First-principles data

According to r2SCAN meta-GGA, the point defect Na_i in Ba2Ru7O18 (space group #2) (remark: may include the filling of a band) has an E_bind (single Na interstitial) of 0.46 eV and a voltage for inserting one sodium atom of 0.46 V.